Simulation summary

Al2As2InSb (space group P3m1, trigonal)
functional: r2SCAN meta-GGA
length of lattice vector a: 4.209 angstrom
unit cell dimension c: 10.43 angstrom
theoretical density: 4.567 g/cm^3
mean distance to the closest neighbouring atom: 2.549 angstrom